Simulation summary

1. orthorhombic TiNb<sub>2</sub>TaCo<sub>4</sub>Si<sub>4</sub> (Pmm2, no. 25): r2SCAN (remark: doubtful: it includes the strain energy of another functional's geometry) energy relative to the composition-weighted average of Ti<sub>3</sub>TaCo<sub>4</sub>Si<sub>4</sub> and Nb<sub>3</sub>TaCo<sub>4</sub>Si<sub>4</sub> in their Pmm2 forms 34.95 meV per atom